Calculated properties

1. Pt2NiGa in I4/mmm: DFT-r2SCAN total DOS at the Fermi energy calculated with SOC 0.55 per eV per atom
2. tetragonal Pd14PtZn in #123: DFT-r2SCAN total DOS at the Fermi energy calculated with SOC 1.30 per eV per atom
3. LaY3Bi4 in Cmmm: r2SCAN+rVV10 total DOS at the Fermi energy calculated with SOC 0.15 per eV per atom
4. tetragonal NdOsSi3 in #107: DFT-r2SCAN total DOS at the Fermi energy calculated with SOC 0.36 per eV per atom